* Ta3NbCo2 in Fmm2: PBEsol K_0 234 GPa